Calculated properties

formula, space group, case, theory, minimum O-Mo distance [Å]
cubic Mo (molybdenum), Im-3m, "pair of substitutional tantalum (replacing molybdenum) and interstitial oxygen atoms, 2.12 Å pair in a 108-site cell, 2 host atoms common to both first shells, O–Mo coordination number 3", DFT (r2SCAN), 1.95